Calculated properties

When sodium manganese dioxide (NaMnO2) in No. 13 (-0.75% [001] uniaxial strain) is calculated with HSE06 hybrid DFT, the net spin moment is 0.00 μB/atom.